HSE06 gives cubic ytterbium aluminum garnet in Ia3̄d (remark: the magnetic order is undecided) a largest atomic moment of 0.98 μB, a magnetisation of 0.00 T and a lead of parallel spins over the best other order of 0.0 meV per magnetic atom.

r²SCAN+rVV10 predicts that monoclinic mercury cadmium molybdenum selenide (Hg₂₄Cd₇MoSe₃₂) in Cm has a largest atomic moment of 1.79 μB, a magnetisation of 0.00 T, a size of the spin polarisation at Fermi level of 0.00 % and a lead of parallel spins over the best other order of -17 meV per magnetic atom.

r²SCAN+rVV10 gives triclinic manganese titanium sulfide (MnTi₇S₂₄) in P1 (remark: the magnetic order is undecided) a largest atomic moment of 3.07 μB, a magnetisation of 0.06 T and a lead of parallel spins over the best other order of -1 meV per magnetic atom.

r2SCAN gives Ge2TcSi21O48 in P1 (remark: the magnetic order is undecided) a largest atomic moment of 0.49 μB, a magnetisation of 0.01 T and a lead of parallel spins over the best other order of 0.0 meV per magnetic atom.